Simulation summary

Crystal & Space group & Case & Theory & Atomic volume [Å³/atom] \\
\hline
AlBP$_{2}$ & P$\bar{4}$m2 & (001) in-plane biaxial strain of +1% & PBEsol & 15.9 \\
Al$_{3}$BN$_{2}$P$_{2}$ & P$\bar{4}$m2 & (001) in-plane biaxial strain of +0.8% & HISS & 12.8 \\
WSeTe & Pm & - & HSE06+D3(BJ) & 21.4 \\
IrPtCu$_{2}$Al$_{4}$ & P3m1 & - & HISS+SOC & 14.5 \\
MoRuIrO$_{6}$ & P3m1 & (0001) in-plane biaxial strain of +0.5% & PET-OMat-S (machine-learned potential) & 10.0 \\
Pt$_{2}$P$_{3}$N & P2$_{1}$ & - & r²SCAN & 14.2 \\
MgZnAl & Imma & - & r²SCAN & 17.3 \\
LiZn2GaS4 & I-42m & at 5 GPa & r²SCAN & 18.4 \\